DFT results

We ran SOGGA on a neutral N vacancy (next to 6 Ta) in Ta2NbN3 (P63/mmc) (48-atom cell, from the pure elements) (remark: doubtful: it includes the strain energy of another functional's geometry) and found that its defect formation energy is 3.70 eV.